Task: estimate the r²SCAN result for a Ga atom (bonded to 4 O; 3.83 Å from the defect) at an O vacancy holding one H (charge -1; as H on metal; the missing O was bonded to 3 In; nearest metals In at 1.9 Å, In at 1.9 Å, In at 2.0 Å, Zn at 2.9 Å and Ga at 3.5 Å) in melt-quenched amorphous InGaZnO$_4$ (quench rate 3 K/ps) (remark: not checked against measurements; a learned potential made the glass; metals trap two of the electrons, and in HSE06 such forms are almost never as stable as charge +1; includes a lasting rearrangement of the glass; without the cell's charged background, about 0.2 eV higher per unit of positive charge; with the core hole its sign may differ).
Answer: initial-state contribution to the Ga 1s binding energy shift from the average over Ga atoms in the defect-free film -0.17 eV and initial-state ΔBE(Ga 1s) vs. the same atom without the defect 0.02 eV